{"formula": "GaAlTe3", "sg": "Cc", "xc": "DFT-PBEsol", "volume [Å³/atom]": 30.8}
{"formula": "Mg5Zr4(100) surface", "sg": "I4/mmm", "case": "thickness t = 9.8 Å", "xc": "EAM (force field)", "surface energy [J/m2]": 1.01}
{"formula": "PtNiAl3", "sg": "P3m1", "case": "Pb-for-Pt substitution (site 2 of 3), 1 in every 12 substituted", "xc": "MS2", "density of states within about 0.4 eV of the Fermi level [states/eV per atom]": 0.228}
{"formula": "Y6Ge2SbSe3", "sg": "P-1", "case": "neutral vacant Ge site, calculated in a cell of 36 atoms", "xc": "rMS-RPBEl", "density of states within about 0.4 eV of the Fermi level [states/eV per atom]": 0.293}
{"formula": "Ta4WRu3", "sg": "I4/mmm", "xc": "DFT-r2SCAN", "density of states within about 0.4 eV of the Fermi level [states/eV per atom]": 0.812}
{"formula": "Nb7Mn6", "sg": "R-3m", "xc": "PET-OMat-S (machine-learned potential)", "remark": "without LO-TO splitting", "highest zone-center phonon [cm-1]": 294}
{"formula": "La3Pd2Pt2Ga4", "sg": "Immm", "xc": "PET-MAD-S 1.6 (machine-learned potential)", "transverse speed of sound in a polycrystal [km/s]": 1.309, "elastic Debye temperature [K]": 159.0}
{"formula": "Lu2HfIn5", "sg": "Cmmm", "xc": "DFT-r2SCAN", "density [g/cm³]": 9.818, "mean distance to the nearest neighbour [Å]": 3.126, "lattice constant a [Å]": 9.037, "lattice constant b [Å]": 9.118, "lattice constant c [Å]": 4.526, "mean distance from Lu to its 12 nearest neighbours [Å]": 3.210}
{"formula": "Mg3Y2Cu", "sg": "R-3m", "case": "Ag-for-Cu substitution, 1 in every 4 substituted", "xc": "TM", "remark": "doubtful: it includes the strain energy of another functional's geometry", "substitution energy [eV]": -0.53}
{"formula": "Ru7B3", "sg": "P6_3mc", "case": "O-for-B substitution, 1 in every 12 substituted", "xc": "DFT-PBEsol", "density of states within about 0.4 eV of the Fermi level [states/eV per atom]": 0.850}
{"formula": "Ca4YIn5", "sg": "P4/mmm", "xc": "DFT-PBEsol", "bulk modulus [GPa]": 43}
{"formula": "CdZn2S3(10-10) surface", "sg": "P31m", "case": "thickness t = 5.8 Å", "xc": "DFT-HSE06", "electron affinity [eV]": 3.29}